First-principles data

Crystal	System	Method	Remark	Result
amorphous In-Ga-Zn-O (In:Ga:Zn = 1:4:1)	O atom (bonded to 1 In and 2 Ga; 2.83 Å from the defect) at an O vacancy holding one H (charge +1; as H on metal; the missing O was bonded to 1 In and 3 Ga; nearest metals Ga at 1.9 Å, Ga at 2.1 Å, Ga at 2.5 Å, In at 2.5 Å and Ga at 3.2 Å)	HSE06 on r2SCAN geometries	such values missed their lab check; a learned potential made the glass	C_Q (e²qQ/h) of ¹⁷O 5.79 MHz
amorphous In-Ga-Zn-O (In:Ga:Zn = 1:2:1)	O atom (bonded to 3 Ga; 2.48 Å from the defect) at an O vacancy holding one H (charge +1; as H on metal; the missing O was bonded to 1 In, 1 Ga and 1 Zn; nearest metals Ga at 1.8 Å, Zn at 2.3 Å, In at 2.6 Å, Ga at 3.2 Å and Zn at 3.3 Å)	r2SCAN	such values missed their lab check; a learned potential made the glass	C_Q (e²qQ/h) of ¹⁷O 5.63 MHz; quadrupole asymmetry parameter η 0.63
amorphous oxide of Ga and Zn in the atomic ratio 1:5	O atom (neighbours Ga at 1.84 Å (which has 4 O), Zn at 2.03 Å (4 O), Zn at 2.09 Å (4 O), Zn at 2.17 Å (3 O); 2.99 Å from the defect) at an O vacancy holding one H (charge +1; as H on metal; the missing O was bonded to 1 Ga and 2 Zn; nearest metals Zn at 1.7 Å, Zn at 1.8 Å, Ga at 2.9 Å, Zn at 3.0 Å and Zn at 3.5 Å)	r2SCAN	such values missed their lab check; a learned potential made the glass	C_Q (e²qQ/h) of ¹⁷O 4.28 MHz; quadrupole asymmetry parameter η 0.65
amorphous In-Ga oxide (In:Ga = 2:1)	O atom (bonded to 2 In and 1 Ga; 2.73 Å from the defect) at an O vacancy with one H 4.4 Å away (charge +1; as H on metal; the missing O was bonded to 1 In and 2 Ga; the metals nearest to the vacant site are Ga at 2.1 Å, Ga at 2.5 Å, In at 2.7 Å, In at 3.1 Å and Ga at 3.2 Å)	LAK on r2SCAN geometries	such values missed their lab check; a learned potential made the glass	C_Q (e²qQ/h) of ¹⁷O 4.69 MHz
amorphous oxide of In and Ga in the atomic ratio 1:1	O atom (bonded to 2 In and 1 Ga at 1.88 to 2.18 Å), melt-quench model no. 6, without defects	LAK on r2SCAN geometries	such values missed their lab check; a learned potential made the glass	C_Q (e²qQ/h) of ¹⁷O 2.67 MHz
amorphous In-Zn oxide (In:Zn = 1:5)	O atom (bonded to 4 Zn; 2.48 Å from the defect) at an O vacancy with one H 2.2 Å away (charge -1; as H on metal; the missing O was bonded to 4 Zn; the metals nearest to the vacant site are Zn at 1.6 Å, Zn at 1.6 Å, Zn at 1.9 Å, Zn at 2.3 Å and Zn at 3.4 Å)	LAK on r2SCAN geometries	such values missed their lab check; a learned potential made the glass; it may ionize in a larger cell; metals trap two of the electrons, and in HSE06 such forms are almost never as stable as charge +1	C_Q (e²qQ/h) of ¹⁷O -1.53 MHz
amorphous oxide of Ga and Zn in the atomic ratio 2:1	O atom (bonded to 3 Ga; 4.00 Å from the defect) at an O vacancy holding one H (charge +1; as H on metal; the missing O was bonded to 3 Ga; nearest metals Ga at 1.8 Å, Ga at 1.9 Å, Ga at 2.8 Å, Ga at 3.5 Å and Ga at 3.7 Å)	HSE06 on r2SCAN geometries	such values missed their lab check; a learned potential made the glass; includes a lasting rearrangement of the glass	C_Q (e²qQ/h) of ¹⁷O 5.79 MHz
InGaZnO4 in the amorphous phase	O atom (bonded to 1 In, 1 Ga and 2 Zn; 3.50 Å from the defect) at an O vacancy with one H 4.0 Å away (charge -1; as H on metal; the missing O was bonded to 1 In, 1 Ga and 1 Zn; the metals nearest to the vacant site are Ga at 1.4 Å, In at 1.7 Å, Zn at 2.2 Å, Zn at 3.3 Å and In at 3.5 Å)	HSE06 on r2SCAN geometries	such values missed their lab check; a learned potential made the glass; metals trap two of the electrons, and in HSE06 such forms are almost never as stable as charge +1	C_Q (e²qQ/h) of ¹⁷O 2.40 MHz
amorphous In-Ga-Zn oxide (In:Ga:Zn = 1:3:2)	O atom (bonded to 1 In, 1 Ga and 1 Zn; 3.22 Å from the defect) at interstitial H (charge -1; as H on metal; nearest metals Zn at 1.8 Å, In at 2.0 Å, Zn at 2.0 Å, Ga at 3.1 Å and Zn at 3.6 Å)	LAK on r2SCAN geometries	such values missed their lab check; a learned potential made the glass; usually not the lowest form at this charge; includes a lasting rearrangement of the glass	C_Q (e²qQ/h) of ¹⁷O 4.69 MHz
amorphous oxide of In and Ga in the atomic ratio 1:2	O atom (bonded to 3 Ga; 2.74 Å from the defect) at an O vacancy holding one H (charge -1; as H on metal; the missing O was bonded to 1 In and 2 Ga; nearest metals Ga at 1.8 Å, In at 2.1 Å, Ga at 2.4 Å, In at 3.0 Å and Ga at 3.6 Å)	LAK on r2SCAN geometries	such values missed their lab check; a learned potential made the glass; it may ionize in a larger cell; metals trap two of the electrons, and in HSE06 such forms are almost never as stable as charge +1	C_Q (e²qQ/h) of ¹⁷O 4.35 MHz
amorphous oxide of In and Ga in the atomic ratio 3:1	O atom (bonded to 3 In and 1 Ga at 1.93 to 2.24 Å), melt-quench model no. 5, without defects	LAK on r2SCAN geometries	such values missed their lab check; a learned potential made the glass	C_Q (e²qQ/h) of ¹⁷O 2.33 MHz
amorphous In-Ga-Zn-O (In:Ga:Zn = 3:2:1)	O atom (bonded to 1 In and 2 Ga at 1.83 to 2.13 Å), melt-quench model no. 6, without defects	LAK on r2SCAN geometries	such values missed their lab check; a learned potential made the glass	C_Q (e²qQ/h) of ¹⁷O 5.32 MHz